interstitial H near the interface of amorphous HfO2 on amorphous InGa3Zn2O8, 0.2 Å into the amorphous InGa3Zn2O8 from interface 1, bonded to 1 O at charge +1, bonded to 1 Hf + 1 Zn at charge -1 / TASK (remark: one site in one model; a metastable level in HSE06; the same calculation in HSE06 missed its lab check) / transition level above valence band of amorphous InGa3Zn2O8 (0/-1) 1.41 eV
an O vacancy near the interface of amorphous Al2O3 on amorphous InGa3Zn2O8, 0.4 Å into the amorphous Al2O3 from interface 2, at a site bonded to 2 Al + 1 Ga + 1 In / DFT-r2SCAN (remark: one site in one model; one charge is only metastable; a nearby site is lower; a lower state of another sort isn't counted; includes a wider rearrangement of the stack; not converged with the cell's size; a lower structure may be missing; the same calculation in HSE06 missed its lab check) / transition level above valence band of amorphous InGa3Zn2O8 (+2/0) 2.60 eV